Crystal	Symmetry	System	experiment	Method	Remark	Result
titanium iron nitride Ti3FeN	Cmcm	-	-	r²SCAN+rVV10	-	calculated band gap 0.00 eV
Rh2Pt4In3Sn5 intermetallic	Pm	-	-	PBEsol	-	formation energy -0.46 eV/atom
MgPdAuZn intermetallic	F-43m	(110) facet, film 8.8 angstroms in thickness	-	r²SCAN+SOC	-	work function 4.34 eV
ZrPd2Cu	Pmmn	(100) surface, 6.8 Å film	-	PBEsol	-	surface energy 1.74 J/m2
AuAl intermetallic	I4/mcm	-	-	PBEsol	-	volume 22.7 Å³/atom
TaFe4In intermetallic	F-43m	point defect In_Fe^{×}, 24-site supercell, all Δμ = 0 relative to the elemental phases	-	HSE06	doubtful: it includes the strain energy of another functional's geometry	formation energy 1.33 eV
Cs2AuMnBr6	I4/mmm	(100) surface, 3.9 Å film	-	PBEsol	-	largest spin moment on one atom 3.650 μB
cadmium(II) oxide(0001) surface	P6_3/mmc	film 7.1 angstroms in thickness	CdO (Fm-3m): mean surface energy = 0.5 J/m² (rough surface enthalpy from heat of dissolution of powder, heat of solution calorimetry)	r2SCAN	-	surface energy 0.64 J/m2
TiGa2F8	C2/m	Ge substituting for Ga, 1 in 6	-	PBEsol	-	net spin moment of the cell 1 μB; largest spin moment on one atom 0.424 μB
Ca6Zn5Sn intermetallic	Immm	(100) facet, film 7.7 angstroms in thickness	-	LDA	-	work function 2.58 eV
niobium oxide dibromide	C2	two-dimensional (2D) nanosheet, 1L	-	r²SCAN+D3(BJ)-ATM	-	cleavage energy 0.20 J/m2
Be2SnSiP4(100) surface	I-4	film 7.8 angstroms in thickness	-	HSE06	-	calculated band gap 0.00 eV